Calculated properties

## silicon (Si), Sn–Zn complex (Sn_Si–Zn_Si), charge -1, spin 1/2, about C3v symmetry, nucleus: Si with 3 Si at 2.34 to 2.35 Å and 1 Sn at 2.53 Å, 2.53 Å from the atom with the most spin, mean of 3 alike
PBEsol on HSE06 geometries results
Voronoi spin population of the atom: 0.034 electrons

## Ni_i (intralayer) in free-standing monolayer 1T-PtSe2
HSE06 results
remark: the same atoms are lower as another defect; a charge is only barely stable; such values missed their lab check
charge-state transition level (1+/0) referenced to the VBM: 0.01 eV
charge-state transition level (1+/0) under the CBM: 1.97 eV
charge-state transition energy E(+1/0) on the absolute vacuum scale: -6.13 eV

## amorphous oxide with a metal composition of In:Ga:Zn = 1:3:6, O atom (bonded to 1 Ga and 2 Zn; 2.81 Å from the defect) at an O vacancy (charge +2; the missing O was bonded to 2 Ga and 1 Zn; nearest metals Ga at 1.8 Å, Zn at 2.0 Å, Ga at 2.7 Å, Zn at 3.0 Å and Zn at 3.5 Å)
HSE06 on r2SCAN geometries results
remark: such values missed their lab check; a learned potential made the glass; includes a lasting rearrangement of the glass; the sign means little, as η is near 1
NQCC C_Q for ¹⁷O: 3.87 MHz

## θ-CuAl2 (space group I4/mcm), S on Al's site
r2SCAN results
remark: not checked against measurements
lowest eigenvalue of the elastic dipole tensor (positive for lattice expansion): -2.0 eV
median of the three elastic dipole tensor eigenvalues (positive when the crystal tends to expand): -0.2 eV
largest principal value of the elastic dipole tensor (positive for lattice expansion): 5.3 eV

## amorphous oxide with a metal composition of In:Ga:Zn = 2:2:1, O atom (of a hydroxyl; neighbours Zn at 2.08 Å (which has 4 O), Zn at 2.08 Å (5 O), In at 2.18 Å (5 O); H at 0.988 Å; 0.99 Å from the defect) at interstitial H (charge +1; as a hydroxyl; nearest metals Zn at 2.5 Å, Zn at 2.6 Å, Ga at 2.7 Å, In at 2.7 Å and In at 2.9 Å)
r2SCAN results
remark: not checked against measurements; a learned potential made the glass; without the cell's charged background, about 0.2 eV higher per unit of positive charge; with the core hole its sign may differ
O 1s binding energy shift in the initial-state approximation, relative to the O mean in the pristine film: 0.77 eV
defect-induced initial-state shift in the O 1s binding energy of the same atom: 1.59 eV

## gas-phase reaction Si(CH3)3(NHSi(CH3)3) + cyclo[NHSiH2NHSiH2] → Si(CH3)3(NHSiH2NHSiH2NHSi(CH3)3), second reactant: a molecular model of a silazane ring of two Si; surface modeled: silicon nitride
ωB97X-D3(BJ) results
remark: a structure keeps a stray imaginary mode
activation entropy at 298 K and 1 bar relative to the separated reactants on the singlet surface: -231.1 J/(mol K)
ZPE contribution to ΔH‡ relative to the separated reactants on the singlet surface: 17.1 kJ/mol

## amorphous SiO2 film surface with an areal OH density of 4.1/nm², reaction MoF6 → MoF5* + F* at a full inhibitor layer of ethanol (bound by EtOH + OH* → C2H5O* + H2O; 3.4 per nm²), at a gas pressure of 10 Pa, in a 1.45 nm² simulation cell
transition-state theory on r2SCAN+rVV10 results
remark: not checked against measurements; one patch of a glass that a learned potential made; the product can fall back, so it assumes a further step that takes 1 s; the slab has a lower form; with estimated vibrations
log10(net TOF / s⁻¹) at 250 °C, without competing reactions: -13.1
log10(net TOF / s⁻¹) at 400 °C, without competing reactions: -13.1
log10(net TOF / s⁻¹) at 550 °C, without competing reactions: -13.2

## the aqueous cleavage of the Si-O bond of Si(CH3)(OH)2-OSi(OH)3 (a cluster model of a low-k organosilicate) by water, 3 further explicit waters, in pure water, associative path
ωB97M-V/SMD//B3LYP-D4 results
remark: this method missed its lab check; the change with temperature is unreliable
Δ‡G at 80 °C (greatest increase from the reactants or any preceding local minimum): 112.9 kJ/mol
log10 k (Eyring, per bond, k in s⁻¹, 80 °C, pure water): -3.8
Δ‡G at 160 °C (greatest increase from the reactants or any preceding local minimum): 129.7 kJ/mol
log10 k (Eyring, per bond, k in s⁻¹, 160 °C, pure water): -2.7

## rhodium (Rh) (space group Fm-3m), (557) surface, non-reconstructed, misoriented from the (111) plane
LDA on rescaled PBEsol geometries results
remark: not checked against measurements
workfunction: 5.4 eV
experiment: Rh (Fm-3m): work function 4.6 eV (photoelectric)

## SiH2(NiPr2)⁺ + H + 2e⁻ channel in electron ionization of gaseous SiH3(NiPr2)
r2SCAN-D4//ωB97X-D3(BJ) results
remark: not checked against measurements
thermochemical threshold at 0 K: 9.67 eV

## amorphous In-Ga-Zn oxide (In:Ga:Zn = 10:1:1), O atom (bonded to 2 In and 2 Ga; to 1 In and 2 Ga without the defect; 3.89 Å from the defect) at interstitial H (charge -1; as a hydroxyl; nearest metals In at 2.6 Å, Ga at 2.6 Å, Ga at 2.8 Å, In at 2.8 Å and In at 3.1 Å)
r2SCAN results
remark: such values missed their lab check; a learned potential made the glass; it may ionize in a larger cell; metals trap two of the electrons, and in HSE06 such forms are almost never as stable as charge +1; includes a lasting rearrangement of the glass
NQCC C_Q for ¹⁷O: 3.15 MHz
electric field gradient asymmetry parameter: 0.57

## SiO2 on Si3N4, Si atom (bonded to 1 H at 1.46 Å, 1 O at 1.63 Å and 2 N at 1.69 to 1.82 Å; 0.7 Å into the amorphous Si3N4 from the interface) in a stack
HSE06 results
remark: one small model of the interface
ground-state IAO charge of Si: 1.37 e